{"formula": "amorphous multicomponent oxide with In, Ga and Zn cations in a mole ratio of 1:1:2", "case": "O atom (bonded to 1 In, 1 Ga and 2 Zn; 3.02 Å from the defect) at interstitial H (charge -1; as a hydroxyl; nearest metals In at 2.5 Å, In at 2.6 Å, In at 2.8 Å, Zn at 2.8 Å and Ga at 3.0 Å)", "xc": "HSE06 on r2SCAN geometries", "remark": "such values missed their lab check; a learned potential made the glass; metals trap two of the electrons, and in HSE06 such forms are almost never as stable as charge +1; includes a lasting rearrangement of the glass", "¹⁷O quadrupolar coupling constant C_Q [MHz]": -1.25}
{"formula": "InGaZnO₄ (amorphous, low density, 5.53 g/cm³)", "case": "O atom (bonded to 1 In, 1 Ga and 2 Zn; 2.44 Å from the defect) at an O vacancy holding two H (charge 0; as two H on metals; the missing O was bonded to 2 In, 1 Ga and 1 Zn; nearest metals Ga at 1.7 Å, Zn at 2.1 Å, In at 2.5 Å, In at 2.8 Å and Ga at 2.9 Å)", "xc": "DFT (r2SCAN)", "remark": "such values missed their lab check; a learned potential made the glass", "¹⁷O quadrupolar coupling constant C_Q [MHz]": -3.19, "electric field gradient asymmetry parameter": 0.89}
{"formula": "amorphous In-Ga-Zn oxide (In:Ga:Zn = 4:2:3)", "case": "O atom (bonded to 2 In and 1 Zn; 2.93 Å from the defect) at an O vacancy holding one H (charge -1; as H on metal; the missing O was bonded to 1 In, 1 Ga and 2 Zn; nearest metals Ga at 1.7 Å, Zn at 2.1 Å, In at 2.5 Å, Zn at 2.9 Å and Zn at 3.5 Å)", "xc": "DFT (r2SCAN)", "remark": "such values missed their lab check; a learned potential made the glass; it may ionize in a larger cell; metals trap two of the electrons, and in HSE06 such forms are almost never as stable as charge +1", "¹⁷O quadrupolar coupling constant C_Q [MHz]": 3.94, "electric field gradient asymmetry parameter": 0.63}
{"formula": "amorphous multicomponent oxide with In, Ga and Zn cations in a mole ratio of 5:1:3", "case": "O atom (bonded to 1 Ga and 2 Zn at 1.85 to 1.95 Å), defect-free quenched configuration #2", "xc": "r2SCAN with semicore states", "remark": "such values missed their lab check; a learned potential made the glass", "¹⁷O quadrupolar coupling constant C_Q [MHz]": 4.49}
{"formula": "amorphous In-Zn mixed oxide with a molar In-to-Zn ratio of 1:5", "case": "O atom (bonded to 4 Zn; 3.52 Å from the defect) at an O vacancy (charge +2; the missing O was bonded to 4 Zn; nearest metals Zn at 2.0 Å, Zn at 2.4 Å, Zn at 2.4 Å, Zn at 2.5 Å and Zn at 3.2 Å)", "xc": "DFT (r2SCAN)", "remark": "such values missed their lab check; a learned potential made the glass; includes a lasting rearrangement of the glass", "¹⁷O quadrupolar coupling constant C_Q [MHz]": -2.45, "electric field gradient asymmetry parameter": 0.25}
{"formula": "amorphous In-Ga mixed oxide with a molar In-to-Ga ratio of 3:1", "case": "O atom (bonded to 4 In; 3.58 Å from the defect) at interstitial H (charge -1; as a hydroxyl; nearest metals Ga at 2.4 Å, Ga at 2.5 Å, In at 2.7 Å, Ga at 2.8 Å and In at 3.0 Å)", "xc": "DFT (r2SCAN)", "remark": "such values missed their lab check; a learned potential made the glass; it may ionize in a larger cell; metals trap two of the electrons, and in HSE06 such forms are almost never as stable as charge +1; includes a lasting rearrangement of the glass; the sign means little, as η is near 1", "¹⁷O quadrupolar coupling constant C_Q [MHz]": -2.15, "electric field gradient asymmetry parameter": 0.90}
{"formula": "amorphous Ga-Zn mixed oxide with a molar Ga-to-Zn ratio of 1:1", "case": "O atom (bonded to 1 Ga and 2 Zn at 1.76 to 1.97 Å), defect-free quenched configuration #2", "xc": "LAK on r2SCAN geometries", "remark": "such values missed their lab check; a learned potential made the glass", "¹⁷O quadrupolar coupling constant C_Q [MHz]": 3.95}
{"formula": "amorphous Ga-Zn oxide (Ga:Zn = 2:1)", "case": "O atom (bonded to 1 Ga and 2 Zn at 1.87 to 1.93 Å), defect-free, quenched sample 2", "xc": "HSE06 on r2SCAN geometries", "remark": "such values missed their lab check; a learned potential made the glass", "¹⁷O quadrupolar coupling constant C_Q [MHz]": 4.88}
{"formula": "amorphous multicomponent oxide with In, Ga and Zn cations in a mole ratio of 1:2:1", "case": "O atom (bonded to 1 In and 3 Ga at 1.87 to 2.16 Å), defect-free quenched configuration #1", "xc": "LAK on r2SCAN geometries", "remark": "such values missed their lab check; a learned potential made the glass", "¹⁷O quadrupolar coupling constant C_Q [MHz]": 2.49}
{"formula": "amorphous Ga-Zn mixed oxide with a molar Ga-to-Zn ratio of 5:1", "case": "O atom (bonded to 2 Ga and 1 Zn; 3.24 Å from the defect) at an O vacancy holding one H (charge -1; as H on metal; the missing O was bonded to 3 Ga; nearest metals Ga at 1.3 Å, Ga at 2.0 Å, Ga at 2.4 Å, Ga at 3.0 Å and Ga at 3.5 Å)", "xc": "HSE06 on r2SCAN geometries", "remark": "such values missed their lab check; a learned potential made the glass; metals trap two of the electrons, and in HSE06 such forms are almost never as stable as charge +1", "¹⁷O quadrupolar coupling constant C_Q [MHz]": 5.86}
{"formula": "amorphous In-Zn mixed oxide with a molar In-to-Zn ratio of 5:1", "case": "O atom (bonded to 4 In at 2.08 to 2.27 Å), defect-free quenched configuration #2", "xc": "LAK on r2SCAN geometries", "remark": "such values missed their lab check; a learned potential made the glass", "¹⁷O quadrupolar coupling constant C_Q [MHz]": 2.32}
{"formula": "amorphous multicomponent oxide with In, Ga and Zn cations in a mole ratio of 3:2:1", "case": "O atom (bonded to 1 In and 2 Ga at 1.90 to 2.21 Å), defect-free quenched configuration #2", "xc": "LAK on r2SCAN geometries", "remark": "such values missed their lab check; a learned potential made the glass", "¹⁷O quadrupolar coupling constant C_Q [MHz]": 5.80}